Simulation summary

| formula | case | method | remark | result |
|---|---|---|---|---|
| glassy InGaZnO₄ | Ga atom (with a share of the trapped electrons; neighbours O at 1.89, 1.89 and 1.91 Å; nearest metal Zn at 2.40 Å; 2.42 Å from the defect) at an O vacancy holding one H (charge -1; as H on metal; the missing O was bonded to 2 Ga and 2 Zn; nearest metals Zn at 2.0 Å, Ga at 2.0 Å, Zn at 2.0 Å, Ga at 2.4 Å and Zn at 3.3 Å) | r2SCAN meta-GGA | such values missed their lab check; a learned potential made the glass; metals trap two of the electrons, and in HSE06 such forms are almost never as stable as charge +1 | nuclear quadrupole coupling constant C_Q of ⁷¹Ga 14.2 MHz; asymmetry parameter η of the electric field gradient tensor 0.53 |
| amorphous 1:1:2 indium-gallium-zinc oxide | Ga atom (bonded to 5 O; 3.65 Å from the defect) at interstitial H (charge -1; as H on metal; nearest metals Zn at 1.7 Å, In at 1.9 Å, Zn at 2.3 Å, Zn at 2.9 Å and Ga at 3.1 Å) | HSE06 on r²SCAN geometries | such values missed their lab check; a learned potential made the glass; usually not the lowest form at this charge; includes a lasting rearrangement of the glass | nuclear quadrupole coupling constant C_Q of ⁷¹Ga 27.2 MHz |
| amorphous In-Ga-Zn oxide (In:Ga:Zn = 5:1:6) | Ga atom (neighbours O at 1.84, 1.85 and 1.87 Å; H at 1.64 Å; nearest metal Zn at 3.01 Å; 1.64 Å from the defect) at an O vacancy holding two H (charge +2; as one H on metal and a hydroxyl; the missing O was bonded to 1 In, 1 Ga and 1 Zn; nearest metals Zn at 1.7 Å, Ga at 2.0 Å, In at 2.8 Å, Zn at 3.3 Å and Zn at 3.3 Å) | r2SCAN meta-GGA | such values missed their lab check; a learned potential made the glass | nuclear quadrupole coupling constant C_Q of ⁷¹Ga -15.3 MHz; asymmetry parameter η of the electric field gradient tensor 0.32 |
| amorphous ternary oxide containing gallium and zinc in a mole ratio of 1 to 2 | Ga atom (with a share of the trapped electrons; neighbours O at 1.86, 1.88 and 2.12 Å; nearest metal Zn at 2.49 Å; 1.48 Å from the defect) at an O vacancy (charge 0; the missing O was bonded to 1 Ga and 2 Zn; nearest metals Zn at 1.4 Å, Ga at 1.5 Å, Zn at 2.2 Å, Ga at 3.2 Å and Ga at 3.5 Å) | LAK on r²SCAN geometries | such values missed their lab check; a learned potential made the glass | nuclear quadrupole coupling constant C_Q of ⁷¹Ga 30.7 MHz; asymmetry parameter η of the electric field gradient tensor 0.78 |
| amorphous 1:3:2 indium-gallium-zinc oxide | Ga atom (bonded to 4 O; 2.79 Å from the defect) at interstitial H (charge -1; as a hydroxyl; nearest metals Zn at 2.4 Å, In at 2.7 Å, In at 2.8 Å, Ga at 2.8 Å and Ga at 3.0 Å) | HSE06 on r²SCAN geometries | such values missed their lab check; a learned potential made the glass; it may ionize in a larger cell; metals trap two of the electrons, and in HSE06 such forms are almost never as stable as charge +1 | nuclear quadrupole coupling constant C_Q of ⁷¹Ga 32.2 MHz |
| amorphous 2:1:1 indium-gallium-zinc oxide | Ga atom (bonded to 5 O at 1.85 to 2.28 Å), undefected host, quenched structure no. 4 | LAK on r²SCAN geometries | such values missed their lab check; a learned potential made the glass | nuclear quadrupole coupling constant C_Q of ⁷¹Ga 24.1 MHz |
| amorphous 1:4:1 indium-gallium-zinc oxide | Ga atom (bonded to 5 O at 1.85 to 2.04 Å), undefected host, quenched structure no. 1 | LAK on r²SCAN geometries | such values missed their lab check; a learned potential made the glass | nuclear quadrupole coupling constant C_Q of ⁷¹Ga -19.9 MHz |
| amorphous In-Ga-Zn oxide (In:Ga:Zn = 4:1:1) | Ga atom (bonded to 5 O; 3.75 Å from the defect) at interstitial H (charge -1; as a hydroxyl; nearest metals Zn at 2.3 Å, In at 2.5 Å, In at 2.6 Å, In at 2.6 Å and In at 2.8 Å) | LAK on r²SCAN geometries | such values missed their lab check; a learned potential made the glass; it may ionize in a larger cell; metals trap two of the electrons, and in HSE06 such forms are almost never as stable as charge +1 | nuclear quadrupole coupling constant C_Q of ⁷¹Ga -20.8 MHz |
| amorphous 1:2:1 indium-gallium-zinc oxide | Ga atom (bonded to 4 O; 3.73 Å from the defect) at interstitial H (charge -1; as H on metal; nearest metals Zn at 1.8 Å, In at 1.9 Å, Zn at 2.8 Å, Ga at 3.0 Å and Zn at 3.2 Å) | r2SCAN meta-GGA | such values missed their lab check; a learned potential made the glass; usually not the lowest form at this charge; includes a lasting rearrangement of the glass | nuclear quadrupole coupling constant C_Q of ⁷¹Ga 17.9 MHz; asymmetry parameter η of the electric field gradient tensor 0.88 |
| amorphous ternary oxide containing indium and gallium in a mole ratio of 1 to 1 | Ga atom (bonded to 4 O; 2.80 Å from the defect) at interstitial H (charge +1; as a hydroxyl; nearest metals In at 2.6 Å, Ga at 2.8 Å, In at 2.8 Å, Ga at 3.0 Å and Ga at 3.0 Å) | LAK on r²SCAN geometries | such values missed their lab check; a learned potential made the glass | nuclear quadrupole coupling constant C_Q of ⁷¹Ga 22.2 MHz |
| amorphous ternary oxide containing indium and gallium in a mole ratio of 1 to 2 | Ga atom (bonded to 5 O at 1.88 to 2.11 Å), undefected host, quenched structure no. 2 | r2SCAN meta-GGA | such values missed their lab check; a learned potential made the glass | nuclear quadrupole coupling constant C_Q of ⁷¹Ga 20.6 MHz; asymmetry parameter η of the electric field gradient tensor 0.64 |
| amorphous ternary oxide containing indium and gallium in a mole ratio of 1 to 5 | Ga atom (bonded to 5 O at 1.84 to 2.05 Å), undefected host, quenched structure no. 2 | r2SCAN meta-GGA | such values missed their lab check; a learned potential made the glass | nuclear quadrupole coupling constant C_Q of ⁷¹Ga 18.3 MHz; asymmetry parameter η of the electric field gradient tensor 0.62 |
| amorphous 4:2:3 indium-gallium-zinc oxide | Ga atom (bonded to 4 O; to 5 O without the defect; 2.92 Å from the defect) at an O vacancy (charge +2; the missing O was bonded to 3 In and 1 Ga; nearest metals In at 2.0 Å, In at 2.4 Å, In at 2.7 Å, Ga at 2.9 Å and In at 3.2 Å) | HSE06 on r²SCAN geometries | such values missed their lab check; a learned potential made the glass; the sign means little, as η is near 1 | nuclear quadrupole coupling constant C_Q of ⁷¹Ga -14.7 MHz |
| amorphous 2:2:1 indium-gallium-zinc oxide | Ga atom (bonded to 4 O at 1.80 to 1.90 Å), undefected host, quenched structure no. 4 | r2SCAN meta-GGA | such values missed their lab check; a learned potential made the glass | nuclear quadrupole coupling constant C_Q of ⁷¹Ga 13.1 MHz; asymmetry parameter η of the electric field gradient tensor 0.75 |
| glassy Ga₂O₃ | Ga atom (bonded to 4 O; 3.52 Å from the defect) at interstitial H (charge +1; as a hydroxyl; nearest metals Ga at 2.4 Å, Ga at 2.5 Å, Ga at 2.6 Å, Ga at 2.6 Å and Ga at 2.7 Å) | LAK on r²SCAN geometries | such values missed their lab check; a learned potential made the glass | nuclear quadrupole coupling constant C_Q of ⁷¹Ga -14.3 MHz |
| amorphous 2:1:2 indium-gallium-zinc oxide | Ga atom (bonded to 4 O; 3.74 Å from the defect) at interstitial H (charge -1; as a hydroxyl; nearest metals Zn at 2.3 Å, Ga at 2.5 Å, Ga at 2.5 Å, Zn at 2.6 Å and Zn at 2.8 Å) | LAK on r²SCAN geometries | such values missed their lab check; a learned potential made the glass; metals trap two of the electrons, and in HSE06 such forms are almost never as stable as charge +1 | nuclear quadrupole coupling constant C_Q of ⁷¹Ga 19.3 MHz |